Simulation summary

compound & symmetry & system & theory & remark & result \\
\hline
tetragonal Ca-Sc-Ga compound CaScGa & P4/nmm, #129 & N$_{i}^{0}$ defect, 24-atom cell, from the pure elements & vdW-DF-cx & doubtful: it includes the strain energy of another functional's geometry & defect formation energy -2.36 eV \\
α-diplatinum silicide & - & Mn$_{Si}$ defect, 1 in 8 & r2SCAN meta-GGA & - & DOS spin polarization near E$_{F}$ 0.05 %; total spin magnetic moment of the cell 4.726 Bohr magnetons; maximum spin magnetic moment on a single atom 4.028 Bohr magnetons \\
(101) tetragonal Ra$_{2}$TeF$_{2}$ surface & I4/mmm, #139 & 8.5 Å film & r2SCAN meta-GGA & - & surface energy per unit area 0.49 J/m^2 \\
trigonal BaIrSbO$_{6}$ & P312, #149 & - & PBEsol+SOC & - & total magnetic moment per atom 0.17 μB/atom \\
monoclinic hafnium zirconium sulfide (Hf$_{4}$ZrS$_{10}$) & C2/m, #12 & free-standing 2D crystal, 2 layers & DFT-LDA & - & electron affinity χ 5.52 eV \\
CaGaAlS4 & C2/c & Co substituting for Ga, 1 in 6 & r2SCAN meta-GGA & - & total spin magnetic moment of the cell 4 Bohr magnetons; maximum spin magnetic moment on a single atom 2.574 Bohr magnetons \\
(10$\bar{1}$0) rhombohedral Mg-Zr-Cu compound Mg$_{3}$ZrCu$_{4}$ surface & R$\bar{3}$m, #166 & 3.8 Å film & DFT (PBEsol) & - & surface energy per unit area 1.48 J/m^2 \\
CaZnAsCl & - & Se$_{Cl}$ defect in a sheet, 1 in 8 & r2SCAN meta-GGA & - & lattice parameter along the a axis 4.125 Å; vertical height h between the lowest and highest atoms 10.07 Å; mean distance between the dopant and its 3 nearest neighbours 2.719 Å; per-atom area change ΔA/A$_{0}$ -0.361 % \\
trigonal titanium tin oxide (Ti$_{6}$Sn$_{2}$O) & P$\bar{3}$m1, #164 & (0001) surface plane, 14.2 Å film & SevenNet-l3i5 (machine-learned potential) & - & surface energy per unit area 1.20 J/m^2 \\
cubic Pd-Zn-In compound Pd$_{2}$ZnIn & Fm$\bar{3}$m, #225 & - & r²SCAN+SOC & - & density of states within about 0.4 eV of the Fermi energy 0.331 states/eV per atom \\
tetragonal gold indium antimonide (Au$_{3}$InSb$_{2}$) & I4/mmm, #139 & (110) surface plane, 5.6 Å film & r2SCAN meta-GGA & - & density of states within about 0.2 eV of the Fermi energy 0.546 states/eV per atom \\
cubic Zr-Ni-Ga compound ZrNi$_{4}$Ga & F$\bar{4}$3m, #216 & Zr$_{Ni}^{0}$ defect, 24-atom cell & HSE06 hybrid DFT & - & density of states within about 0.4 eV of the Fermi energy 0.493 states/eV per atom \\
(010) monoclinic SnGe$_{4}$C surface & Cm, #8 & 7.6 Å film & HSE06 hybrid DFT & doubtful: it includes the strain energy of another functional's geometry & surface energy per unit area 0.79 J/m^2 \\
tetragonal yttrium rhodium germanide (YRh$_{4}$Ge$_{2}$) & P4$_{2}$/mnm, #136 & Ru$_{Rh}$ defect, 1 in 16 & r2SCAN meta-GGA & - & density of states within about 0.4 eV of the Fermi energy 0.631 states/eV per atom \\
(110) L21 ScCu$_{2}$Ga surface & - & 10.8 Å film & HISS & - & theoretical energy band gap 0.00 eV \\
Ag3Cu4 & R3 & neutral Ag vacancy, 28-atom cell, Ag-rich & DFT (PBEsol) & - & defect formation energy 0.95 eV \\